C15H17AgN2O2S (P-1, triclinic) by r²SCAN+rVV10 => effective mass of conduction electrons along a direction inclined 11° to the reciprocal lattice vector a* 3.9 mₑ, effective mass of electrons at an angle of 7° to the crystallographic b axis 20 mₑ
Ca3PbH2 (Cmcm) by r²SCAN => electron effective mass along [001] 0.15 mₑ, electron m* (∥ b) 0.64 mₑ, electron effective mass along the a axis 0.72 mₑ
rubidium lithium plutonium iodide (RbLi2PuI6) (R3, rhombohedral) by r²SCAN+rVV10 => electron effective mass along [001] 44 mₑ
KCrH2F6 (C2/c, monoclinic) by r²SCAN+U => electron effective mass along [001] 13 mₑ
CaCuSiO4·H2O (P21/c) by r²SCAN => effective mass of electrons at an angle of 13° to [101] 7.9 mₑ, effective mass of electrons at an angle of 16° to [10−1] 41 mₑ
cerium silver copper chloride (CeAg2CuCl8) (P-1, triclinic) by r²SCAN+rVV10 => effective mass of electrons at an angle of 20° to [01−1] 20 mₑ, effective mass of electrons at an angle of 10° to [011] 44 mₑ
mercury cadmium zinc fluoride (HgCdZnF6) (P-31c, trigonal) by r²SCAN => electron effective mass in the ab plane 0.44 mₑ, electron effective mass along [001] 0.51 mₑ
NbOF3 (niobium oxytrifluoride) (P2_12_12_1, orthorhombic) by r²SCAN => electron m* (∥ b) 0.66 mₑ, electron effective mass along [001] 4.5 mₑ, electron effective mass along the a axis 13 mₑ